{"compound": "TmMgSn", "space_group": "I4/mmm", "method": "DFT (r2SCAN)", "spectral bandwidth of optical hyperbolicity [eV]": 0.00, "metric chroma (C*)": 4, "CIELAB lightness": 74, "a*": -4, "CIE b*": 2, "smallest principal plasma frequency ħω_p [eV]": 2.25}
{"compound": "Ca3Ga2Si2", "space_group": "Immm", "method": "DFT (r2SCAN)", "ΔEf [eV/atom]": -0.61}
{"compound": "V2Se3", "space_group": "No. 12", "method": "r2SCAN+rVV10", "B0 [GPa]": 39}
{"compound": "Al3RuHf2", "space_group": "No. 194", "system": "gap: HSE06, wavelength: 193, period: 100, width: 30, height: 150", "method": "r2SCAN, with independent particles", "n_film(193 nm)": 2.20, "film extinction coefficient at 193 nm": 2.17}